First-principles data

When pseudomorphic Pd/Al(111) (1 monolayer) is calculated with r²SCAN+rVV10, the work function is 4.56 eV, the shortest distance from the first layer to substrate Al is 2.50 Å, the magnitude of the top layer's Hirshfeld spin moment per atom is 0.00 μB and the top layer's d-band centre relative to the Fermi level is -2.75 eV.
We ran rev-vdW-DF2 on an adlayer of atomic Cl on Si/Ti-terminated Ti5Si3(0001) (1.44 nm² cell) (remark: the program warned about an electronic state) and found that its work function (0.7 per nm²) is 4.52 eV, its mean Bader charge per adsorbate (0.7 per nm²) is -0.73 e, its work function (2.8 per nm²) is 4.84 eV, its mean Bader charge per adsorbate (2.8 per nm²) is -0.68 e, its work function (11.1 per nm²) is 5.62 eV and its mean Bader charge per adsorbate (11.1 per nm²) is -0.62 e.
When a free-standing [111] nanowire (d = 0.86 nm) of cubic Mo (molybdenum) (Im3̄m) (10 atoms per repeat) is calculated with PBEsol on rescaled r²SCAN geometries (remark: this method missed its lab check on elements' work functions), the work function is 4.14 eV.
We ran r²SCAN+rVV10 on originally adsorbate-free NiSi(010) (space group setting Pnma, shortest cell edge b) after an uptake of 14.2 H atoms/nm² (1.13 nm² cell) (remark: a rebuilt layer, which a real surface needn't reach; the starting surface has a lower form) and found that its work function is 4.86 eV and its change in work function from the unmodified surface is 0.08 eV.
When the NO(ads) layer on TiSi₂(131) (C54 phase, Si/Ti-term., a < b < c) (1.11 nm² cell) is calculated with rev-vdW-DF2 (remark: lies above a mixture of thinner and denser layers in rev-vdW-DF2), the work function (4.5 per nm²) is 5.89 eV and the mean Bader charge per adsorbate (4.5 per nm²) is -1.80 e.
We ran rev-vdW-DF2 on an adlayer of NH on N/Ti-terminated TiN(100) (1.07 nm² cell) and found that its work function (0.9 per nm²) is 3.57 eV, its mean Bader charge per adsorbate (0.9 per nm²) is -0.84 e, its work function (3.7 per nm²) is 4.47 eV and its mean Bader charge per adsorbate (3.7 per nm²) is -0.78 e.
We ran r²SCAN on a free-standing [100] nanowire (d = 0.64 nm) of orthorhombic PtSi (platinum monosilicide) (Pnma) (12 atoms per repeat, as Pt6Si6) (remark: this method missed its lab check on elements' work functions; partly reconstructed from the ideal cut; counted from a Fermi level inside its gap) and found that its work function is 4.71 eV.
When an adlayer of Me-amd on Al/Rh-terminated RhAl(110) (1.77 nm² cell, Me-amd: N,N'-dimethylacetamidinate) is calculated with rev-vdW-DF2, the work function (0.6 per nm²) is 4.28 eV, the mean Bader charge per adsorbate (0.6 per nm²) is -0.63 e, the work function (1.1 per nm²) is 3.67 eV, the mean Bader charge per adsorbate (1.1 per nm²) is -0.73 e, the work function (1.7 per nm²) is 3.25 eV and the mean Bader charge per adsorbate (1.7 per nm²) is -0.73 e.
We ran r²SCAN+rVV10 on pseudomorphic Zn on Rh(110) (2 monolayers) (remark: the slab's magnetism may be an artefact) and found that its work function is 4.63 eV, its shortest distance from the first layer to substrate Rh is 2.64 Å, its Bader charge per atom of the first layer is 0.25 e and its magnitude of the top layer's Hirshfeld spin moment per atom is 0.01 μB.
We ran r²SCAN+rVV10 on pseudomorphic Mg/Zr(0001) (2 monolayers) (remark: the slab's magnetism may be an artefact) and found that its work function is 4.10 eV, its shortest distance from the first layer to substrate Zr is 3.24 Å and its magnitude of the top layer's Hirshfeld spin moment per atom is 0.00 μB.
We ran rev-vdW-DF2 on CH₃CH(CH₂)CH₃ on Al-terminated theta-CuAl₂(001) (1.46 nm² cell) (remark: lies above a mixture of thinner and denser layers in rev-vdW-DF2) and found that its work function (2.1 per nm²) is 4.01 eV and its mean Bader charge per adsorbate (2.1 per nm²) is -0.73 e.
We ran r²SCAN+rVV10 on pseudomorphic Ta/Mo(110) (1 monolayer) and found that its work function is 4.98 eV, its shortest distance from the first layer to substrate Mo is 2.75 Å, its Bader charge per atom of the first layer is 0.08 e, its magnitude of the top layer's Hirshfeld spin moment per atom is 0.00 μB and its top layer's d-band centre relative to the Fermi level is 1.09 eV.
When an epitaxial Mo film lattice-matched in plane to the bare TaC(100) substrate (2 monolayers) is calculated with r²SCAN+rVV10, the work function is 3.99 eV, the shortest distance from the first layer to substrate C is 2.10 Å, the Bader charge per atom of the first layer is 0.21 e, the magnitude of the top layer's Hirshfeld spin moment per atom is 0.47 μB and the top layer's d-band centre relative to the Fermi level is -0.01 eV.
When a free-standing 0.19 nm thick (100) film of Ir (Fm-3m) (1 atomic layer) is calculated with PBEsol on rescaled r²SCAN geometries (remark: this method missed its lab check on elements' work functions; the relaxation wasn't fully converged), the work function is 6.28 eV.
We ran RPBE//r²SCAN+rVV10 on initially bare CoSi2(111), ending in a Si-Co-Si trilayer, after adsorbing 3.6 H per nm² (1.10 nm² cell) and found that its work function is 4.74 eV and its change in work function from the unmodified surface is -0.31 eV.
When a freestanding (110) thin film (t = 1.06 nm) of cubic IrAl (Pm3̄m) (5 atomic layers, with 7.9 H atoms/nm² adsorbed in an ordered layer on the top face) is calculated with RPBE on rescaled r²SCAN geometries (remark: this method missed its lab check on elements' work functions), the work function (mean of the top and bottom faces) is 4.93 eV.
We ran RPBE on rescaled r²SCAN geometries on a free-standing 0.62 nm thick (111) film of Cu (Fm-3m) (3 atomic layers, with 9 F atoms/nm² adsorbed in an ordered layer on the top face) (remark: this method missed its lab check on elements' work functions) and found that its work function (mean of the top and bottom faces) is 5.57 eV.
When adsorbed atomic silicon on Si-terminated NbSi₂(101̄2) (1.53 nm² cell) is calculated with rev-vdW-DF2 (remark: the surface itself rearranges), the work function (2.0 per nm²) is 4.86 eV, the mean Bader charge per adsorbate (2.0 per nm²) is -0.12 e, the work function (3.9 per nm²) is 4.78 eV, the mean Bader charge per adsorbate (3.9 per nm²) is -0.21 e, the work function (5.9 per nm²) is 4.74 eV and the mean Bader charge per adsorbate (5.9 per nm²) is -0.08 e.
We ran rev-vdW-DF2//r²SCAN+rVV10 on initially bare Al(110), after adsorbing 6.7 F per nm² (0.90 nm² cell) (remark: a rebuilt layer, which a real surface needn't reach; r2SCAN+rVV10 missed its lab check on level shifts) and found that its work function is 5.20 eV and its change in work function from the unmodified surface is 0.94 eV.
We ran r²SCAN on a free-standing 1.21 nm diameter [100] nanowire of NiSi2 (Fm-3m) (48 atoms per repeat, as Ni16Si32) (remark: this method missed its lab check on elements' work functions) and found that its work function is 4.77 eV.
We ran rev-vdW-DF2 on Si-terminated MnP-type RhSi(011) with an adlayer of SiCl (axes b < a < c) (1.58 nm² cell) and found that its work function (0.6 per nm²) is 4.94 eV, its mean Bader charge per adsorbate (0.6 per nm²) is 0.30 e, its work function (2.5 per nm²) is 5.11 eV, its mean Bader charge per adsorbate (2.5 per nm²) is 0.32 e, its work function (5.1 per nm²) is 5.20 eV and its mean Bader charge per adsorbate (5.1 per nm²) is 0.32 e.
We ran PBEsol on rescaled r²SCAN geometries on a free-standing 1.89 nm thick (111) film of Al3Sc (Pm-3m) (8 atomic layers, with 3.5 H atoms/nm² adsorbed in an ordered layer on the top face) (remark: this method missed its lab check on elements' work functions) and found that its work function (mean of the top and bottom faces) is 4.27 eV.
We ran r²SCAN+rVV10 on pseudomorphic Zn/Al(110) (2 monolayers) and found that its work function is 4.34 eV, its shortest distance from the first layer to substrate Al is 2.90 Å and its magnitude of the top layer's Hirshfeld spin moment per atom is 0.00 μB.
We ran r²SCAN+rVV10 on an inhibitor layer of aniline (bound by aniline → C6H6N* + ½ H2) on bare ruthenium(0001) (1.57 nm² cell, 0.6 molecules per nm²) and found that its work function is 4.52 eV.